According to PBEsol, Ga (Cmce) has a lowest zone-centre optic mode frequency (negative when imaginary) of 63.46 cm⁻¹, an EPC constant λ of 0.439 and a mean free path le of conduction electrons at 300 K of 12.76 nm. Measurements on it find an electron–phonon coupling constant of 0.4 (by McMillan's formula, from Tc and Debye temperature, mu* = 0.1).